Fe1 S1 Se1 (P2₁/c, No. 14), (010) slab, t_film = 8.3 Å by PBEsol+U (remark: doubtful: it includes the strain energy of another functional's geometry) => surface formation energy 1.14 J/m^2
Cu3Au-type MnPt₃, (311) slab, t_film = 3.5 Å by DFT (r2SCAN) (remark: doubtful: it includes the strain energy of another functional's geometry) => surface formation energy 2.07 J/m^2
Pd1 Pt2 Si4 (R-3m, No. 166), (10-11) slab, t_film = 9.9 Å by MACE-MPA-0 (machine-learned potential) => surface formation energy 0.98 J/m^2
Ge3 Hf1 Pd3 Sc2 (Amm2, No. 38), (010) slab, t_film = 17.4 Å by vdW-DF3-opt2 (remark: doubtful: it includes the strain energy of another functional's geometry) => surface formation energy 1.90 J/m^2
Al2 Mg2 Zn3 (C2/m, No. 12), (100) slab, t_film = 9.1 Å by HSE12 (remark: doubtful: it includes the strain energy of another functional's geometry) => surface formation energy 0.76 J/m^2
Ga2 Hf1 Zr2 (P4/mbm, No. 127), (100) slab, t_film = 7.2 Å by SevenNet-l3i5 (machine-learned potential) => surface formation energy 1.63 J/m^2
Au1 Bi2 Mg6 (P-62m, No. 189), (10-10) slab, t_film = 6.6 Å by SCAN+rVV10 (remark: doubtful: it includes the strain energy of another functional's geometry) => surface formation energy 0.66 J/m^2
Pt8 W1 (I4/mmm, No. 139), (001) slab, t_film = 7.8 Å by DFT-PBEsol => surface formation energy 2.51 J/m^2
Ge2 Ni1 Ti1 (P4/nmm, No. 129), (101) slab, t_film = 10.1 Å by HISS (remark: doubtful: it includes the strain energy of another functional's geometry) => surface formation energy 1.72 J/m^2
Pt7Ag4 (C2/m), (001) surface, 13.4 Å film by PET-MAD-S 1.6 (machine-learned potential) => surface formation energy 1.63 J/m^2
Cd1 Pb1 Sn2 Te4 (C2/m, No. 12), (010) slab, t_film = 11.1 Å by r²SCAN+rVV10 => surface formation energy 0.42 J/m^2
B2 VRu (Pm-3m, No. 221), (110) slab, t_film = 12.6 Å by HSE12s (remark: doubtful: it includes the strain energy of another functional's geometry) => surface formation energy 2.44 J/m^2
Ag1 In3 La2 (P3m1, No. 156), (11-20) slab, t_film = 7.3 Å by DFT (r2SCAN) (remark: doubtful: the cells may differ in a second way, such as a distortion that only some of them made, so their differences needn't come from the stated change) => surface formation energy 1.01 J/m^2
AuCu3-type YbSn₃, (111) slab, t_film = 8.0 Å by DFT-PBEsol => surface formation energy 0.63 J/m^2
Nb5 S4 (I4/m, No. 87), (101) slab, t_film = 6.2 Å by PET-MAD-S 1.6 (machine-learned potential) => surface formation energy 1.46 J/m^2
Ge1 O2 (C2/m, No. 12), (001) slab, t_film = 10.5 Å by r²SCAN+rVV10 => surface formation energy 0.94 J/m^2